harmonic transition-state theory on optB88-vdW//rev-vdW-DF2 gives *CH₃C(C)C(C)CHCHCC + *O → *CH₂C(C)C(C)CHCHCC + *OH on Ru(0001) (remark: the same calculation in rev-vdW-DF2 missed its lab check on barriers) a log10 of the forward rate coefficient in s⁻¹ per surface site at 200 °C, for unit coverages of the reactants of -0.5, a log10 of the forward rate coefficient in s⁻¹ per surface site at 300 °C, for unit coverages of the reactants of 1.8, a log10 of the forward rate coefficient in s⁻¹ per surface site at 400 °C, for unit coverages of the reactants of 3.4 and a log10 k_b (s⁻¹ per site, unit coverages) at 300 °C of 7.7. DFT (r2SCAN) predicts that Pd segregated at the Σ5 (310)[001] symmetric tilt grain boundary in fcc Cu (solute concentration at the boundary of 1 atom/0.81 nm²) (remark: only its sign was checked against measurements) has a ΔW_sep per solute atom (Rice-Wang), solute at the most stable site of either fracture surface, negative for embrittlement of 0.35 eV and a W_sep(segregated) − W_sep(clean), solute at the lowest-energy site on either fracture surface of 0.07 J/m². r²SCAN+rVV10 predicts that amorphous InGaZnO₄ with 1.7 oxygen atoms per nm² of its clean surface exchanged for bromine at 2 Br per O (surface area of 1.16 nm² per cell) (remark: from a provisional projection; one patch of a glass that a learned potential made) has an initial-state average ICOHP of the back bonds to O left unbroken, for surface Ga that gains 1 added Br neighbours of -5.45 eV and a post-modification mean ICOHP of surviving back bonds to O at surface Ga bonded to 1 added Br of -5.74 eV. PBEsol on HSE06 geometries gives an iron atom occupying a gallium lattice site (Fe_Ga) in monoclinic Ga₂O₃ (charge 0, spin 5/2, on the Ga site with 6 O at a mean 2.00 Å, about Cs symmetry, nucleus: Fe with 6 O at 1.96 to 2.12 Å, part of the defect and with the most spin) (remark: transition-metal guests' couplings missed their lab check; the orbital term is left out, and may be large) a ⁵⁷Fe isotropic HFC constant of -16.4 MHz and an anisotropic ⁵⁷Fe hyperfine coupling constant b (A∥ = a + 2b) of 0.15 MHz. scalar-relativistic r²SCAN predicts that an isolated neutral Se–Zr atom pair (lowest state found, V(r)/(Z_1Z_2e²/4πε_0r)) (remark: not checked against measurements; r2SCAN's free Zr atom has a configuration that isn't the lowest in CCSD(T)) has a screening function at an interatomic distance of 1.6 Å of 0.000852, a screening function at an interatomic distance of 1.8 Å of 6.88e-05, a screening function at an interatomic distance of 2 Å of -0.000358 and a screening function at an interatomic distance of 2.2 Å of -0.000562. DFT-PBEsol predicts that polar orthorhombic (Pca21) HfO2 with Ga on 18.8% of the cation sites and compensating vacancies on 4.69% of the O sites (stress-free, one quasi-random Hf26Ga6O61 cell, uniform polarization reversal with oxygen crossing the cation planes, through Pbcm) (remark: the same calculation in r2SCAN+rVV10 missed its lab check; real films switch at far lower fields) has an ideal coercive field from the steepest point of the switching energy profile, forward of 15.5 MV/cm and an intrinsic coercive field for backward switching, from the steepest slope of the energy path of 19.5 MV/cm. r²SCAN+rVV10 predicts that the reaction Hf* + Cl* + Hhfac(g) → Hf(hfac)* + HCl(g) at a top Hf atom (originally bonded to 4 O and 3 Cl) on chlorinated monoclinic HfO2(-111), with 9.2 Cl per nm² (1.31 nm² cell) (remark: not checked against measurements; includes the strain of a crowded layer; may include a rearrangement of the surface) has a ΔE_uptake of the ligand of -0.83 eV. r²SCAN+rVV10 predicts that the reaction P=O + NH3 → P(NH2)-OH of one molecule with one P=O bond in borophosphosilicate glass with three B and two P to 14 Si (modelled as Si28B6P4O75) (at one 1.45 Å bond picked for a low transition state, with the attacked P bonded to O at 1.45, O at 1.56, O at 1.57 and O at 1.58 Å, and the double bond's O to P at 1.45 Å, the 1st of 2 such, in the product) (remark: the glass is a bond-switching model) has a net charge on the attacked P by Bader partitioning of 3.73 e, a Bader charge on the O atom of the double bond of -1.42 e, a Bader charge of the molecule-derived N of -1.53 e and a net Bader charge on the transferring H of 0.67 e. HSE06 on r²SCAN geometries gives an O atom (bonded to 3 In and 1 Zn; 3.06 Å from the defect) at an O vacancy (charge +2; the missing O was bonded to 4 In; nearest metals In at 2.1 Å, In at 2.2 Å, In at 2.3 Å, In at 2.3 Å and In at 3.4 Å) in amorphous In-Zn mixed oxide with a molar In-to-Zn ratio of 5:1 (remark: such values missed their lab check; a learned potential made the glass; includes a lasting rearrangement of the glass; the sign means little, as η is near 1) an electric quadrupole coupling constant C_Q of the O-17 nucleus of -2.71 MHz. r²SCAN on r²SCAN+rVV10 geometries gives a surface O atom (bonded to Si, and to Mo of the adsorbate; 0.5 Å below the adsorbate-free surface's top heavy atom) beside the adsorbed product of the step O-Mo(NtBu)2(NMe2)* + H2O → O-Mo(NtBu)2(OH)* + HNMe2 (earlier: Mo(NtBu)2(NMe2)2 binds at O-H and loses NMe2 as HNMe2) on (101) surface of α-cristobalite SiO₂ with a single-silanol density of 4.9 nm⁻² (adsorbed at a surface density of 0.61 × 10¹⁴ per cm²) (remark: the product may have lower forms) a Q_Bader of O (ground state) of -1.40 e and a Bader charge of O with the core hole (hole charge included) of -0.83 e. r²SCAN on r²SCAN+rVV10 geometries predicts that a Cl atom (bonded to Ti of the surface) of reacted ClF3 (split into Cl (on Ti) and 3 × F (on Ti)) on bare C54-TiSi2(001) (coverage 0.64 per nm²) (remark: the thin slab distorts; the surface is metastable, as it has a lower form; other products may be lower) has a Q_Bader of Cl (ground state) of -0.61 e, a Bader charge of Cl with the core hole (hole charge included) of 0.00 e and an adsorbate's uptake of Bader electrons in response to core ionisation (overstates the charge transfer) of 0.43. DFT (r2SCAN) predicts that a niobium atom occupying a silicon lattice site (Nb_Si) in beta-Si₃N₄ [P6₃/m, No. 176] (total spin moment of 1 μB in the 0 charge state and 2 μB in the -1 charge state) (remark: such barriers missed their lab check, and real ones can be far lower) has a Marcus-theory energy barrier to electron capture, initial charge 0 of 0.24 eV and a Marcus barrier for valence-band hole capture by the -1 charge state of 2.06 eV. DFT-PBEsol gives tetragonal (P42/nmc) HfO2 with Si on 3.12% of the cation sites and Sn on 3.12% of the cation sites (stress-free, one quasi-random Hf30SiSnO64 cell) (remark: not checked against measurements; the tetragonal cell is distorted, and is tetragonal only on average) a min(a_pc, b_pc, c_pc) of 5.043 Å, a median of the three pseudocubic lattice parameters of 5.060 Å and a length of the longest pseudocubic cell edge of 5.186 Å. r²SCAN with semicore states predicts that an In atom (bonded to 6 O at 2.12 to 2.33 Å) in amorphous mixed oxide of indium, gallium and zinc in the atomic proportions 2:2:1 (melt-quench model no. 8, without defects) (remark: such values missed their lab check, which had only other elements; a learned potential made the glass; the sign means little, as η is near 1) has a ¹¹⁵In quadrupole coupling C_Q (eQV_zz/h) of 175 MHz. HSE06 on r²SCAN geometries predicts that a Zn atom (bonded to 3 O; 1.51 Å from the defect) at an O vacancy (charge 0; the missing O was bonded to 1 In, 1 Ga and 1 Zn; nearest metals Zn at 1.5 Å, Ga at 1.6 Å, In at 2.5 Å, Ga at 3.1 Å and Ga at 3.1 Å) in amorphous mixed oxide of indium, gallium and zinc in the atomic proportions 1:3:2 (remark: such values missed their lab check; a learned potential made the glass; the sign means little, as η is near 1) has a QCC C_Q for Zn-67 of -21.8 MHz. ωB97M(2)//PBE0-D3(BJ) predicts that the gas-phase reaction Rh(OAc)3 + H2 → RhH(OAc)2 + AcOH (remark: not checked against measurements) has a ΔH_298K for the reaction of 30.8 kJ/mol. transition-state theory on optB88-vdW//r²SCAN+rVV10 gives the reaction Si-H* + MoO2Cl2 → Si-(MoO2Cl2·H)* on dimerized Si(100)-(2×1) slab bearing one OH per dimer along one side of the row and one H per dimer along the other (1.18 nm² supercell, gas pressure 10 Pa) (remark: r2SCAN+rVV10 missed its lab check on sticking probabilities; the product can fall back, so it assumes a further step that takes 1 s; with estimated vibrations) a log10 of the site-normalized net reaction rate in s⁻¹ at 150 °C, with competing channels neglected of -3.2, a log10 of the site-normalized net reaction rate in s⁻¹ at 250 °C, with competing channels neglected of -5.4, a log10 of the site-normalized net reaction rate in s⁻¹ at 350 °C, with competing channels neglected of -6.8 and a log10 of the site-normalized net reaction rate in s⁻¹ at 450 °C, with competing channels neglected of -7.8. ωB97M-V//ωB97X-D3(BJ) predicts that the gas-phase dissociation MoH2Cl3⁻ → MoHCl3⁻ + H (remark: not checked against measurements) has an energy change on dissociation at 0 K of 2.00 eV. RPBE + a Boltzmann size-effect model gives Al₄Ca [I4/mmm, No. 139] (monocrystalline, zero surface specularity, mean over crystallographic orientations) (remark: not checked against measurements; its bulk resistivity comes from a calculation that missed its lab check) a resistivity at 295 K for a film thickness of 5 nm of 55.6 μΩ·cm, a resistivity at 295 K for a film thickness of 10 nm of 43.7 μΩ·cm, a resistivity at 295 K for a film thickness of 20 nm of 37.4 μΩ·cm and a resistivity at 295 K for a film thickness of 50 nm of 33.7 μΩ·cm. ωB97M-V//ωB97X-D3(BJ) predicts that the gas-phase dissociation AlCl2(dmae)⁻ → AlCl2⁻ + dmae (dmae: 2-dimethylaminoethoxo) (remark: not checked against measurements; the ion is at best metastable; a dipole-bound anion wouldn't show in this basis) has an energy change on dissociation at 0 K of 3.23 eV. optB88-vdW//rev-vdW-DF2 gives *CHCCH + *O → *CHCC + *OH on Mo(111) (remark: the same calculation in rev-vdW-DF2 missed its lab check) a barrier height from the separately adsorbed reactants of 1.35 eV. PBE0-D3(BJ)//ωB97X-D3(BJ) gives the gas-phase dissociation Si(NH2)(OMe)3 → Si(OMe)3 + NH2 (remark: not checked against measurements) a bond dissociation energy at 0 K of 4.73 eV. ωB97X-D3(BJ) gives gaseous GaH2(OtBu) (name: (tert-butoxo)dihydridogallium) a center-to-ligand Ga-H separation of 1.557 Å, a R_Ga–O of 1.782 Å, a H-Ga-H bond angle of 127 degrees, a smallest H–Ga–O bond angle of 113 degrees and a maximum bond angle θ(H-Ga-O) of 120 degrees. r²SCAN+rVV10//PBE0-D3(BJ) predicts that the gas-phase reaction Al(CH3CH(CH2)CH3)2(Me-amd) → Al(CH3CH(CH2)CH3)(Me-amd) + CH3CH(CH2)CH3 (Me-amd: N,N'-dimethylacetamidinate) (remark: not checked against measurements) has a ΔH_298K of reaction of 308.9 kJ/mol.